Task: estimate the r2SCAN result for Ca7SnO8 [R3m, no. 160] (NSP calculation).
Answer: volumetric mass density 3.86 g/cc and cohesive energy 5.44 eV per atom

Task: estimate the r²SCAN+rVV10 result for Pd2SnBi2 [Cmc21, no. 36].
Answer: volumetric mass density 11.00 g/cc, energy above the convex hull of competing phases 22 meV atom⁻¹, cohesive energy 3.81 eV per atom and electronic DOS g(E_F) 0.49 per eV per atom

Q: What does r2SCAN give for TiMo2In [I4/mmm, no. 139] (remark: the magnetic order is undecided)?
A: The largest local moment is 1.10 Bohr magnetons, the magnetization is 0.08 T, the magnitude of the spin polarisation of the Fermi-level density of states is 11 % and the energetic preference for ferromagnetism over the lowest-lying alternative ordering is 0.0 meV per magnetic atom.

Q: What does r²SCAN+rVV10 give for a HgAs2(0001) slab [P-3m1, no. 164]?
A: The E_surf is 0.19 J/m².

Task: estimate the r2SCAN result for V4ZnSi3 [C2/m, no. 12].
Answer: volume 13.1 Å3/atom

Task: estimate the r2SCAN result for Mn2AlGe2 [Cm, no. 8].
Answer: volumetric mass density 6.17 g/cc, energy above the convex hull of competing phases 77 meV atom⁻¹, cohesive energy 3.68 eV per atom and electronic DOS g(E_F) 0.34 per eV per atom

Q: What does r2SCAN give for ordered Zr0.5Ti0.5O2 [Cmcm, no. 63]?
A: The volumetric mass density is 4.08 g/cc, the energy above the convex hull of competing phases is 165 meV atom⁻¹ and the cohesive energy is 6.99 eV per atom.
Experimentally, Zr0.5Ti0.5O2 (orthorhombic, Pbcn) has a density of 5.15 g/cm³ (theoretical density from unit cell).

Q: What does r2SCAN give for WReCo2 [Amm2]?
A: The total magnetic moment per atom is 0.00 μB per atom.